Calculated properties

Pr4SiSe3 (I4/mmm) | r²SCAN+rVV10 (remark: 4f moments left out) | net magnetic moment μ 0.00 μB per atom
BaZnSb2 (Pnma), (301) surface | r2SCAN | work function 3.82 eV
spinel Sc2ZnSe4 | strained cells' levels (r²SCAN, without spin-orbit coupling) | deformation potential Ξ of the conduction band 1.3 eV
tetragonal CuPd3Sc4 (P4/mmm, #123) | linear response in r²SCAN | total EPC strength 0.38
defect chalcopyrite In2CdTe4 (I-4, #82) | r2SCAN | modulus of elasticity in shear 14 GPa | modulus of elasticity in tension 35 GPa
tetragonal VNb8(1 1 0) (I4/mmm, #139) | r2SCAN | surface energy γ 2.24 J/m^2
L12 Ag3Mg(1 1 0) (Pm-3m, #221) | r2SCAN | surface energy γ 1.09 J/m^2
Mg2MnTiO5 (Ima2) | r²SCAN+U | density ρ 3.74 g/cm^3 | ΔE vs. competing phases 111 meV per atom
rhombohedral Hf4CN3 (R-3m, #166) | r2SCAN | unscreened plasma frequency ω_p from the r²SCAN functional 7.42 eV | 300 K resistivity of 8-nm-wide square nanowires calculated with the r²SCAN functional 24.9 uOhm cm | phonon contribution to the resistivity at 77 K (Ziman formula, r2SCAN meta-GGA) 2.05 uOhm cm | r2SCAN Drude scattering time τ at 300 K 5.5 fs | temperature coefficient of resistivity (TCR) due to electron-phonon scattering at 300 K, calculated with r2SCAN 0.419 % per K | resistivity anisotropy ρ_max/ρ_min (r2SCAN) 1.31
tetragonal Ho4As3S (I4/mmm, #139) | r2SCAN | density ρ 8.21 g/cm^3 | ΔE vs. competing phases 0 meV per atom | DOS at the Fermi level 0.20 per eV per atom
monoclinic WRb2O4 (C2/m, #12) | r²SCAN+rVV10 | net magnetic moment μ 0.00 μB per atom
triclinic As16S17(0 1 0) (P1, #1) | r²SCAN+rVV10 | surface energy γ 0.15 J/m^2
tetragonal IrMn8(1 0 1) (I4/mmm, #139) | r2SCAN | work function 3.73 eV
rhombohedral Sb3Te2 (R-3m, #166) | r²SCAN, from the optical spectrum | ħω_p (Drude) 5.30 eV
Fe2Ti2O7 (C2/m) | HSE06 with independent particles | constringence from HSE06 hybrid-functional bands 20.4 | independent-particle optical dielectric constant from the HSE06 band structure 4.27 | absorption coefficient α at λ = 193 nm from the HSE06 band structure 56.73 per μm
tetragonal InAg6Mg2 (P42/mnm, #136) | r2SCAN | mean atomic volume 18.0 Å3/atom